Simulation summary

1. SiH₂I₂ surface species on NiSi(010) with Ni and Si in the outermost layer (axis lengths b < a < c): rev-vdW-DF2 (remark: an adsorbate has partly split; some starts fell apart, so it may be short-lived) adsorption zero-point energy difference, adsorbed minus free state 0 eV, net Bader charge of the adsorbate -0.50 e, adsorbate-induced work function change, one adsorbate per 1.16 nm² -0.22 eV, largest harmonic frequency of the adsorbed species 2174 1/cm
2. EtCpH adsorbed on Al-terminated NiAl(100), EtCpH: 1-ethylcyclopentadiene: rev-vdW-DF2 adsorption zero-point energy difference, adsorbed minus free state -0.03 eV, net Bader charge of the adsorbate -2.57 e, adsorbate-induced work function change, one adsorbate per 1.0 nm² 0.05 eV, largest harmonic frequency of the adsorbed species 3005 1/cm